Task: estimate the r2SCAN+rVV10 with HSE06 band edges result for a phosphorus-site vacancy (V_P) in In₂AsP in I-42d (remark: further charges may be stable).
Answer: full width at half maximum of the emission band at 300 K for hole capture at charge -1 0.24 eV

Q: What does DD-RSH-CAM give for substitutional iodine on the sulfur site (I_S) in molybdenite (molybdenum disulfide) in P6₃/mmc?
A: The full width at half maximum of the emission band at 300 K for hole capture at charge 0 is 0.19 eV.

Q: What does DD-RSH-CAM give for C on S's site in 2H-WS2 in P63/mmc (remark: further charges may be stable)?
A: The emission bandwidth at 300 K for electron capture by a center of charge 0 is 0.19 eV.

Q: What does r2SCAN with HSE06 band edges give for substitutional fluorine on the oxygen site (F_O) in scandium aluminate perovskite in Pnma (Wyckoff position 4c at (0.46, 0.25, 0.62)) (remark: further charges may be stable)?
A: The full width at half maximum of the emission band at 300 K for hole capture at charge 0 is 0.66 eV.

Task: estimate the r2SCAN with HSE06 band edges result for K on Ba's site in Ba2GeO4 in P21/c (site 4e at 0.32 0.66 0.58).
Answer: emission bandwidth at 300 K for electron capture by a center of charge 0 0.72 eV

Q: What does r2SCAN+rVV10 with HSE06 band edges give for substitutional arsenic on the sulfur site (As_S) in hafnium trisulfide in P2₁/m (2e (0.03, 0.25, 0.83))?
A: The full width at half maximum of the emission band at 300 K for hole capture at charge -1 is 0.31 eV.

Q: What does r2SCAN+rVV10 with HSE06 band edges give for hydrogen in an interstitial position (Hᵢ) in beta-selenium dioxide in Pmc2₁ (remark: The perfect crystal gains by a distortion that a defect or a carrier set off in another calculation, so it is probably unstable at 0 K, and these numbers are for the undistorted form)?
A: The full width at half maximum of the emission band at 300 K for hole capture at charge 0 is 0.75 eV.

Q: What does r2SCAN with HSE06 band edges give for Li on Zn's site in Dy2ZnS4 in Pnma (remark: further charges may be stable)?
A: The emission bandwidth at 300 K for electron capture by a center of charge 0 is 0.44 eV.